First-principles data

crystal  space group  system  theory  remark  surface energy [J/m2]
(11-21)-oriented MgCo6Ge6 surface  #191  no spin  r²SCAN  -  1.60
(001)-oriented BaRh2Ge4S6 surface  #61  -  r²SCAN  -  0.72
(10-13)-oriented EuYIn surface  #194  -  r²SCAN  -  0.88
(0001)-oriented Ni2ZrGe surface  #194  -  r²SCAN  -  2.08
(20-5)-oriented Bi3SbTe6 surface  #11  -  r²SCAN  may be polar  0.12
EuZn2Sn2  P4/nmm  (101) surface  r²SCAN+rVV10  -  0.82
(010)-oriented CaMg15Cd8Te8Se16 surface  #1  -  r²SCAN  -  0.34
(-111)-oriented CoNi7Si8 surface  #2  no spin  GGA-PBEsol  -  2.05
YNb31N32  Pm-3m  (100) surface  r²SCAN  -  1.07
(0001)-oriented BePt17O36 surface  #164  -  r²SCAN+rVV10  -  0.23
(01-12)-oriented Ni2Ga2Ge surface  #164  no spin  r²SCAN  -  1.11
Ba24Sr11MgO36  Pm  (011) surface  r²SCAN  -  0.44
LaTa2Ir2  I4/mmm  (104) surface  r²SCAN  -  1.92
(110)-oriented Ba11Sr4CdO16 surface  #139  -  r²SCAN  perhaps lowered by a distortion  0.86
(01-12)-oriented MgCd3(CO3)4 surface  #148  -  r²SCAN+rVV10  -  0.89
cubic SrSnO3  Pm-3m  (210) surface  r²SCAN+rVV10  -  1.73
(211)-oriented B2 TiRu surface  #221  -  r²SCAN  -  2.98
MgMoN2  P63/mmc  (0001) surface  GGA-PBEsol  -  2.60
LiBaSb  P63/mmc  (10-11) surface  r²SCAN+rVV10  perhaps lowered by a distortion  0.67
NaGaP  C2/m  (201) surface  r²SCAN+rVV10  -  0.54
(101)-oriented ScRhGe surface  #62  -  r²SCAN  -  1.48
V6SiSb  Pm-3  (211) surface  r²SCAN  -  2.28
(321)-oriented Nb6GeSb surface  #200  -  r²SCAN  -  2.14
(111)-oriented Pd2AuBi surface  #225  -  RPBE  -  0.62
(100)-oriented Ba2MgSeO6 surface  #225  -  r²SCAN  -  1.04
Fe8Al  R-3  (3-2-12) surface  r²SCAN  -  2.62
(1-20)-oriented Ni7Pt4 surface  #2  -  r²SCAN  -  1.79
ZrHg  P4/mmm  (001) surface  r²SCAN  -  1.67
La3Tb  I4/mmm  (111) surface  r²SCAN  -  0.85
(1-10)-oriented Ag16Al15BSe8S24 surface  #1  -  r²SCAN  -  0.53
(0001)-oriented TaW7Se16 surface  #187  -  r²SCAN+rVV10  -  0.20
(122)-oriented Pd4Cu5Si surface  #2  -  r²SCAN  -  1.49